Calculated properties

Crystal, Case, Method, Remark, Charge-state transition level (0/2-) referenced to the VBM [eV], Pressure derivative of the (0/-2) level position above the valence-band maximum [meV/GPa], Rate of change with pressure of EC − ET for the (0/-2) level [meV/GPa]
alpha-aluminium oxide, "native oxygen interstitial (O_i), lowest-energy structure taken separately for each charge", HSE06, not checked against measurements, 4.27, 12, 39